DFT results

Within HSE06 + SOC, conduction electrons in potassium arsenide (P6₃/mmc, hexagonal) is found to have a Seebeck coefficient S at T = 300 K and doping concentration 1e+18 cm⁻³ of -260 uV/K, a Seebeck coefficient S at T = 300 K and doping concentration 1e+19 cm⁻³ of -100 uV/K and a Seebeck coefficient S at T = 300 K and doping concentration 1e+20 cm⁻³ of -29 uV/K.
Within r²SCAN, CaCu₂S₂ (P3̄m1, trigonal) is found to have a ⟨ε_static⟩ of 12.6, a mean polar optical phonon energy of 37 meV and a mean energy of the phonon modes ⟨E_ph⟩ of 22 meV.
Within r²SCAN, Dy₃NiGaSe₇ (P6₃, hexagonal) (at 300 kelvin) is found to have a κ_ph of 1.0 W/(m K), a lattice contribution to thermal conductivity in the isotopically pure limit of 1.0 W/(m K), a lattice thermal conductivity at a grain size of 100 nm of 0.77 W/(m K), a lattice thermal diffusivity of 0.58 mm²/s, an isochoric volumetric heat capacity of 1.72 MJ/(m³ K) and a specific-heat-weighted anharmonic phonon linewidth in percent of frequency of 2.2.
Within HSE06 + SOC, electrons in BaSi2O5 (Pnma) is found to have a peak relaxation-time-normalized power factor at 300 K of 2.8 ×10¹⁰ W/(m K² s), a peak relaxation-time-normalized power factor at 600 K of 8.1 ×10¹⁰ W/(m K² s) and a peak relaxation-time-normalized power factor at 900 K of 14 ×10¹⁰ W/(m K² s).